Computed values

formula, symmetry, system, method, result
BiZn2VO6, P-1, "O vacancy, site 2i at 0.44 0.62 0.19", r²SCAN with HSE06 band edges, free-to-bound emission linewidth at room temperature (hole capture in charge state +1) 0.70 eV
h-BN, P63/mmc, Al on B's site next to N on B's site, HSE06, "pairing energy (EF at midgap, isolated defects minus complex) 0.26 eV; pairing energy (neutral defects, isolated defects minus complex) 0.26 eV"
Ba2SrTeO6, R-3, "(0001) surface, ending in half a plane of Sr over Ba, from the bulk band edges", r2SCAN, VBM depth below vacuum 3.4 eV
2H-MoS2, "P63/mmc, No. 194", pair made of a Ta dopant on a Mo site and a F dopant on a S site, r2SCAN, ε(0/−) − Ev 0.88 eV